MoSi2 (P6222), C40 structure, in tension along [0001], other stresses relaxed by DFT-r2SCAN (remark: treated as a metal, though r2SCAN gives it a small gap; past the first instability in r2SCAN) => minimum acoustic wave modulus ρv_min² (15% strain in tension) 73.9 GPa, minimum acoustic wave modulus ρv_min² (22.5% strain in tension) 34.4 GPa
reconstructed amorphous SiO2 with free OH after addition of HF at 0.7 per nm², recoil ejection of SiF(OH) from the surface, kick along the outward normal to the group SiF(OH) as a whole, which has 2 Si-O bonds to the surface and whose Si lies 1.39 Å below the highest atom, 1.45 nm² cell at 0 K by PBEsol on r2SCAN geometries (remark: not checked against measurements; a learned potential made the glass) => neutral SiF(OH) removal energy at frozen geometry 11.06 eV
C (Fd-3m), Cd_C defect, charge -1, spin 1/2, about C3v symmetry, nucleus: C with 4 C at 1.54 to 1.57 Å, 4.7 Å from the atom with the most spin, mean of 3 alike by PBEsol on HSE06 geometries (remark: a mean over unlike nuclei or directions) => A_iso(¹³C) 4.24 MHz, dipolar ¹³C hyperfine coupling constant T (A∥ = a_iso + 2T) 0.36 MHz, spin density integrated over the atom's Voronoi cell 0.005 electrons
otherwise H-covered Ge(110), reaction GeCl2(g) → GeCl2* (addition to dangling bonds; the Ge atom bridges the two sites) at two bonded surface atoms (bare Ge and bare Ge), 1.36 nm² cell by HSE06-D3(BJ)//r2SCAN+rVV10 (remark: not checked against measurements; one of the step's bonds has already formed) => reactant adsorption energy (negative if bound) -1.02 eV
a-InZnO (In:Zn = 5:1), In atom (bonded to 5 O; 2.48 Å from the defect) at an O vacancy holding one H (charge -1; as H on metal; the missing O was bonded to 4 In; nearest metals In at 1.7 Å, In at 2.4 Å, In at 2.4 Å, In at 2.8 Å and Zn at 3.4 Å) by DFT-r2SCAN (remark: not checked against measurements; a learned potential made the glass; metals trap two of the electrons, and in HSE06 such forms are almost never as stable as charge +1; without the cell's charged background, about 0.2 eV higher per unit of positive charge; with the core hole its sign may differ) => initial-state In 1s core-level shift (CLS) from the mean In binding energy in the defect-free film -0.33 eV, ΔEB(In 1s, initial state) with respect to the same site in the defect-free cell -0.15 eV
Si2Cl6 adsorbed on the clean AlN(10-10) surface, coverage 1.08 per nm², reacted: split into Si2Cl4 (on Al and N) and 2 × Cl (on Al), 2 Si-Cl bonds opened by rev-vdW-DF2//r2SCAN+rVV10 (remark: not checked against measurements; other products may be lower) => E_ads for reactive adsorption from the gas phase (negative if exothermic) -5.93 eV
the reaction Zr(MeCp)2(CH3)* → Zr(MeCp)2* + CH3* on Al-terminated D023-ZrAl3(110) by r2SCAN+rVV10//rev-vdW-DF2 (remark: the same calculation in rev-vdW-DF2 missed its lab check) => activation energy from the adsorbed reactant 0.72 eV
reaction Hf(cyclo[CCHCHCHCH])Cp(NH)* → Hf(cyclo[CCHCHCHCH])(NH)* + (Cp)* on Hf/N-terminated HfN(100) by optB88-vdW//rev-vdW-DF2 (remark: the same calculation in rev-vdW-DF2 missed its lab check) => activation energy from the adsorbed reactant 0.87 eV
a-GaZnO (Ga:Zn = 1:1), Zn atom (bonded to 4 O; 2.92 Å from the defect) at an O vacancy holding two H (charge 0; as two H on metals; the missing O was bonded to 2 Ga and 1 Zn; nearest metals Ga at 1.8 Å, Zn at 2.0 Å, Zn at 3.0 Å, Zn at 3.1 Å and Ga at 3.2 Å) by DFT-r2SCAN (remark: not checked against measurements; a learned potential made the glass; includes a lasting rearrangement of the glass; with the core hole its sign may differ) => initial-state Zn 1s core-level shift (CLS) from the mean Zn binding energy in the defect-free film -0.41 eV, ΔEB(Zn 1s, initial state) with respect to the same site in the defect-free cell -0.06 eV
OSG (SiCOH) with one methyl group per Si atom (modeled as Si22C22O33H66), reaction Si-CH3 + CH3OH → Si-OCH3 + CH4 of one molecule with one Si-CH3 bond, at one 1.85 Å bond picked for a low product, with the attacked Si bonded to 3 O and 1 C, and the leaving C to 3 H and 1 Si at angles of 111°, 111° and 112° to the bond by r2SCAN on r2SCAN+rVV10 geometries (remark: the same calculation in r2SCAN+rVV10 missed its lab check on reaction energies; the glass is a bond-switching model) => reaction energy (relative to the gas-phase molecule and pristine glass, by-product in the gas phase, negative if exothermic) -1.32 eV
missing Si atom close to the Al2O3/Si(001) heterointerface, 1.8 Å into the Si from interface 2, the lower (001) face of Si against Al2O3, at a site bonded to 4 Si by HISS (remark: one site in one model; a metastable level in HSE06; includes a wider rearrangement of the stack; not converged with the cell's size; the same calculation in HSE06 missed its lab check) => (+2/+1) charge transition level above the Si VBM 0.57 eV
HfSiO4 (I41/amd), Si on Hf's site next to Y on Hf's site, charge 0, spin 1/2, about Cs symmetry, nucleus: O with 1 Si at 1.61 Å and 2 Hf at 2.12 to 2.27 Å, 2.7 Å from the atom with the most spin, mean of 2 alike by PBEsol on HSE06 geometries (remark: a lower, rearranged state exists) => ¹⁷O Fermi contact term -0.42 MHz, axial component of the ¹⁷O hyperfine tensor, (A∥ − A_iso)/2 -6.95 MHz, spin density integrated over the atom's Voronoi cell 0.042 electrons
interstitial Ag atom in amorphous hydrogenated silicon nitride, a-SiN:H, containing 20 at.% H, charge +2, Fermi level at mid-gap, mean over cells' lowest sites by PBEsol on r2SCAN geometries (remark: not checked against measurements; the glass is a bond-switching model; charge or spin leaves the guest in some cells; the glass settled further in some cells; the guest binds to a flaw of the glass in some cells) => formation energy in the Ag-rich limit (bulk Ag reference) 4.05 eV, solution energy relative to a free Ag atom 0.96 eV
calcium and tin co-doped zinc blende GaN, 25 at.% Ca and 25 at.% Sn on the cation sublattice, stress-free, one quasi-random Ga24Ca12Sn12N48 cell by DFT-PBEsol (remark: not checked against measurements) => relative energy with respect to the wurtzite phase 50.8 meV per formula unit
hydroxylated β-Ga2O3(010), with 5.8 terminal OH and 5.8 bridging OH per nm², reaction OH* + EtOH → OEt* + H2O (surface group's replacement), 1.37 nm² cell by HSE06-D3(BJ)//r2SCAN+rVV10 (remark: not checked against measurements; the barrier may be largely the molecule's release from another site) => forward reaction barrier from the adsorbed state 0.69 eV, saddle-point energy relative to the separated reactants -0.26 eV, reverse activation energy from the adsorbed products 0.42 eV, energetic span δE, max(Ej − Ei) with state j after state i, desorption included 0.85 eV
VSi2 (P6222), free-standing (0001) nanofilm (thickness 1.48 nm), 7 atomic layers, 300 K, current along [11-20] by PBEsol on rescaled r2SCAN geometries (remark: not checked against measurements) => Sharvin conductance per unit width 7.10 G₀/nm, conductance per unit cross-section in the ballistic limit 0.373 ×10¹⁵ S/m², ballistic conductance per unit area relative to bulk 0.867, electrical conductivity normalized to the bulk value for the same constant relaxation time 0.834, majority-spin ballistic conductance fraction G_maj/(G_maj + G_min) 48 %